Calculated properties

Within r²SCAN+rVV10, one Ne atom in non-crystalline SiCN hydrogenated to 39 at.% H (cell formula Si36N22C28H54) (bottleneck geometry for a single cell: centre to nearest atom of the empty glass 1.96 Å, shortest guest–glass separation Ne···H 2.19 Å) (remark: the glass is a bond-switching model) is found to have a jump length across the barrier of 5.3 Å, a maximum net host-atom displacement Δr_max for the jump of 0.5 Å, a ΔE‡ for that one hop from the shallower to the deeper site (coarser settings) of 0.15 eV and a single-jump Ea from the more stable side (coarser settings) of 0.19 eV.
Within r²SCAN+rVV10, one HCl molecule in organosilicate glass (SiCOH) with two methyl groups to three Si (modelled as Si27C18O45H54) (at one cell's bottleneck, centred 1.82 Å from the nearest atom of the undisturbed glass, closest contact H to H 2.24 Å) (remark: the glass is a bond-switching model; a lower path may be missing) is found to have a jump length across the barrier of 3.1 Å, a maximum net host-atom displacement Δr_max for the jump of 1.3 Å, a ΔE‡ for that one hop from the shallower to the deeper site (coarser settings) of 0.05 eV and a single-jump Ea from the more stable side (coarser settings) of 0.24 eV.
Within r²SCAN+rVV10, one Xe atom in amorphous C96H54 (a-C:H, [H] = 36 at.%) (at the diffusion bottleneck of one model cell, within a ring of 24 carbon atoms, centred 1.79 Å from the nearest atom of the undistorted glass, with a closest contact of 2.27 Å between Xe and H) (remark: the glass is a bond-switching model) is found to have a jump length across the barrier of 4.7 Å, a maximum net host-atom displacement Δr_max for the jump of 0.7 Å, a ΔE‡ for that one hop from the shallower to the deeper site (coarser settings) of 2.02 eV and a single-jump Ea from the more stable side (coarser settings) of 3.35 eV.
Within r²SCAN+rVV10, one CO molecule in amorphous SiOCN containing 11 atomic percent hydrogen (modeled as Si40O40N18C10H14) (at one cell's bottleneck, in a ring of 8 Si, 1 C, 2 N and 5 O atoms, centred 2.18 Å from the nearest atom of the undisturbed glass, closest contact C to H 2.36 Å) (remark: the glass is a bond-switching model; for the intact gas, which may also react with the glass) is found to have a jump length across the barrier of 5.5 Å, a maximum net host-atom displacement Δr_max for the jump of 0.1 Å, a ΔE‡ for that one hop from the shallower to the deeper site (coarser settings) of 0.50 eV and a single-jump Ea from the more stable side (coarser settings) of 0.53 eV.
Within r²SCAN+rVV10, one Cl2 molecule in densified glassy SiO2 (bottleneck geometry for a single cell: centre to nearest atom of the empty glass 1.81 Å, ring composition 9 Si and 9 O, shortest guest–glass separation Cl···O 2.54 Å) (remark: the glass is a bond-switching model; for the intact gas, which may also react with the glass) is found to have a jump length across the barrier of 2.2 Å, a maximum net host-atom displacement Δr_max for the jump of 1.0 Å, a ΔE‡ for that one hop from the shallower to the deeper site (coarser settings) of 0.42 eV and a single-jump Ea from the more stable side (coarser settings) of 1.70 eV.
One N2 molecule in borophosphosilicate glass with three B and two P to 14 Si (modelled as Si28B6P4O75) (at one cell's bottleneck, in a ring of 9 Si, 2 B and 11 O atoms, centred 1.99 Å from the nearest atom of the undisturbed glass, closest contact N to B 2.56 Å) was studied in r²SCAN+rVV10 (remark: the glass is a bond-switching model), where its jump length across the barrier equals 4.4 Å, its maximum net host-atom displacement Δr_max for the jump equals 0.9 Å, its ΔE‡ for that one hop from the shallower to the deeper site (coarser settings) equals 0.35 eV and its single-jump Ea from the more stable side (coarser settings) equals 0.62 eV.
Within r²SCAN+rVV10, one CO2 molecule in organosilicate glass (SiCOH) with CH2 as a quarter of its bridges (modelled as Si32C16O48H32) (at one cell's bottleneck, in a ring of 8 Si, 2 C and 6 O atoms, centred 1.58 Å from the nearest atom of the undisturbed glass, closest contact O to H 2.32 Å) (remark: the glass is a bond-switching model) is found to have a jump length across the barrier of 2.3 Å, a maximum net host-atom displacement Δr_max for the jump of 0.5 Å, a ΔE‡ for that one hop from the shallower to the deeper site (coarser settings) of 0.15 eV and a single-jump Ea from the more stable side (coarser settings) of 0.29 eV.
Within r²SCAN+rVV10, one Ar atom in amorphous Ta2O5 (at one cell's bottleneck, in a ring of 5 Ta and 5 O atoms, centred 1.99 Å from the nearest atom of the undisturbed glass, closest contact Ar to O 2.47 Å) (remark: a learned potential made the glass; bonds of the glass change) is found to have a jump length across the barrier of 2.9 Å, a maximum net host-atom displacement Δr_max for the jump of 1.3 Å, a ΔE‡ for that one hop from the shallower to the deeper site (coarser settings) of 0.43 eV and a single-jump Ea from the more stable side (coarser settings) of 2.21 eV.
One CO2 molecule in organosilicate glass (SiCOH) with CH3/Si = 1 (Si22C22O33H66 model) (bottleneck geometry for a single cell: centre to nearest atom of the empty glass 1.48 Å, shortest guest–glass separation O···H 2.48 Å) was studied in r²SCAN+rVV10 (remark: the glass is a bond-switching model), where its jump length across the barrier equals 3.6 Å, its maximum net host-atom displacement Δr_max for the jump equals 1.4 Å, its ΔE‡ for that one hop from the shallower to the deeper site (coarser settings) equals 0.22 eV and its single-jump Ea from the more stable side (coarser settings) equals 0.23 eV.
Within r²SCAN+rVV10, one NO molecule in F-doped silicon oxide (SiOF) with 7 at.% F (amorphous Si36F8O68 model) (bottleneck of the migration path in one cell (ring of 7 Si, 7 O), centred 2.09 Å from the nearest unperturbed host atom, with a shortest contact of 2.61 Å between O and O) (remark: the glass is a bond-switching model; the search can miss sites where the gas takes an electron or reacts) is found to have a jump length across the barrier of 4.6 Å, a maximum net host-atom displacement Δr_max for the jump of 0.3 Å, a ΔE‡ for that one hop from the shallower to the deeper site (coarser settings) of 0.10 eV and a single-jump Ea from the more stable side (coarser settings) of 0.74 eV.
Within r²SCAN+rVV10, one CH4 molecule in amorphous Si4O5N2 (at one cell's bottleneck, in a ring of 9 Si, 2 N and 7 O atoms, centred 1.94 Å from the nearest atom of the undisturbed glass, closest contact H to N 2.05 Å) (remark: a learned potential made the glass) is found to have a jump length across the barrier of 3.6 Å, a maximum net host-atom displacement Δr_max for the jump of 0.5 Å, a ΔE‡ for that one hop from the shallower to the deeper site (coarser settings) of 0.35 eV and a single-jump Ea from the more stable side (coarser settings) of 2.23 eV.
One H2O molecule in hydrogen-free a-SiOC containing 9 at.% carbon (Si42C10O64 cell) (bottleneck geometry for a single cell: centre to nearest atom of the empty glass 2.36 Å, ring composition 9 Si and 9 O, shortest guest–glass separation H···O 1.71 Å) was studied in r²SCAN+rVV10 (remark: the glass is a bond-switching model; for the intact gas, which may also react with the glass), where its jump length across the barrier equals 3.7 Å, its maximum net host-atom displacement Δr_max for the jump equals 0.3 Å, its ΔE‡ for that one hop from the shallower to the deeper site (coarser settings) equals 0.42 eV and its single-jump Ea from the more stable side (coarser settings) equals 0.60 eV.
One HCl molecule in Si30C10O55H30 supercell representing OSG (SiCOH) with 1 terminal methyl per 3 Si (bottleneck geometry for a single cell: centre to nearest atom of the empty glass 1.02 Å, shortest guest–glass separation H···O 1.89 Å) was studied in r²SCAN+rVV10 (remark: the glass is a bond-switching model), where its jump length across the barrier equals 4.8 Å, its maximum net host-atom displacement Δr_max for the jump equals 2.5 Å, its ΔE‡ for that one hop from the shallower to the deeper site (coarser settings) equals 0.17 eV and its single-jump Ea from the more stable side (coarser settings) equals 0.76 eV.
Within r²SCAN+rVV10, one CH4 molecule in amorphous SiBCN containing 8 atomic percent hydrogen (modeled as Si28B24N54C8H10) (site: one cell's bottleneck, ring: 4 Si, 3 B, 7 N, center to nearest atom of undisturbed glass: 1.54 Å, shortest contact: H–B 1.56 Å) (remark: the glass is a bond-switching model; for the intact gas, which may also react with the glass) is found to have a jump length across the barrier of 6.6 Å, a maximum net host-atom displacement Δr_max for the jump of 0.6 Å, a ΔE‡ for that one hop from the shallower to the deeper site (coarser settings) of 3.08 eV and a single-jump Ea from the more stable side (coarser settings) of 3.57 eV.
Within r²SCAN+rVV10, one Kr atom in non-crystalline Al2O3 (bottleneck geometry for a single cell: centre to nearest atom of the empty glass 1.26 Å, ring composition 5 Al and 5 O, shortest guest–glass separation Kr···O 2.41 Å) (remark: a learned potential made the glass; bonds of the glass change) is found to have a jump length across the barrier of 6.3 Å, a maximum net host-atom displacement Δr_max for the jump of 0.6 Å, a ΔE‡ for that one hop from the shallower to the deeper site (coarser settings) of 2.26 eV and a single-jump Ea from the more stable side (coarser settings) of 3.53 eV.
One H2 molecule in a-SiO_x with x = 1.75 (simulation cell: Si40O70) (bottleneck geometry for a single cell: centre to nearest atom of the empty glass 2.45 Å, ring composition 7 Si and 6 O, shortest guest–glass separation H···O 2.58 Å) was studied in r²SCAN+rVV10 (remark: the glass is a bond-switching model), where its jump length across the barrier equals 3.3 Å, its maximum net host-atom displacement Δr_max for the jump equals 0.1 Å, its ΔE‡ for that one hop from the shallower to the deeper site (coarser settings) equals 0.05 eV and its single-jump Ea from the more stable side (coarser settings) equals 0.21 eV.